Computed values

hybrid DFT (HSE06) predicts that moly disilicide (space group P4/mmm) has a lowest optical phonon at the zone centre (negative if imaginary) of 184.1 cm⁻¹.
DFT (r2SCAN) predicts that TiCoIrAl (space group Pmmm) (on the lattice of TiCoNiAl) has a mean distance to the nearest neighbour of 2.493 Å and a mean distance from the Ir site to its 14 nearest neighbours of 2.686 Å.
hybrid DFT (HSE06) predicts that In3AlAs2Sb2 (space group Pmm2) (+1% uniaxial strain along [010]) has a calculated smallest direct gap of 0.349 eV.
DFT (PBEsol) predicts that MgSnBr6 (space group R-3) (+1.5% biaxial strain in the (0001) plane) has a lowest optical phonon at the zone centre (negative if imaginary) of 47.14 cm⁻¹.
DFT (r2SCAN) gives TiAl3 (space group Pmmm) a volume of 16 Å³ per atom.
DFT (r2SCAN) predicts that La2PtAg (space group P4/mmm) has a resistivity times mean free path, ρλ (in the basal plane) of 9.345 10⁻¹⁶ Ω m² and a resistivity times mean free path, ρλ (along c) of 11.12 10⁻¹⁶ Ω m².
r2SCAN+D3(BJ) gives TiTa2Sb (space group P4_2/mmc) a volume of 18 Å³ per atom.
PET-OMAD-S (machine-learned potential) predicts that HgZn3S4 (space group Cm) has an energy of formation of -0.6 eV per atom.
vdW-DF-cx predicts that Mo6RuAl (space group Pm-3) has a volume of 15 Å³ per atom.
DFT (PBEsol) gives LaCuS2 (space group R-3m) a lowest optical phonon at the zone centre (negative if imaginary) of 63.74 cm⁻¹.
DFT (PBEsol) predicts that In2AsSb (space group Pmn2_1) has a lowest optical phonon at the zone centre (negative if imaginary) of 35.94 cm⁻¹, a mean lattice thermal conductivity at 300 K of 9.166 W/(m K) and a mean lattice thermal conductivity at 300 K with a single isotope of each element of 9.187 W/(m K).
r2SCAN+D4 gives bismuth indate (space group Pna2_1) (+2.4% biaxial strain in the (001) plane) a lowest optical phonon at the zone centre (negative if imaginary) of 64.23 cm⁻¹, a mean electronic relative permittivity of 5.545 and a long-wavelength refractive index (mean over directions) of 2.355.
evGW0@r2SCAN predicts that Cs2CaCd2Se4 (space group C2/m) has a calculated smallest direct gap of 2.991 eV.
PET-OMAD-S (machine-learned potential) predicts that Ge3Sn (space group C2/m) (remark: metallic, and in good metals electrons carry most of the heat; the lattice part leaves out scattering by electrons, so may be too high) has a mean lattice thermal conductivity at 300 K of 16.57 W/(m K) and a mean lattice thermal conductivity at 300 K with a single isotope of each element of 17.51 W/(m K).
DFT (r2SCAN) predicts that Al5P3AsSb (space group R3m) has a volume of 23 Å³ per atom.
DFT (r2SCAN) gives Hf2ZrTiO8 (space group Cmm2) (-2.4% biaxial strain in the (001) plane) a longest distance from Hf to its first shell of neighbours of 2.100 Å and a strain normal to the (001) plane of 1.673 %.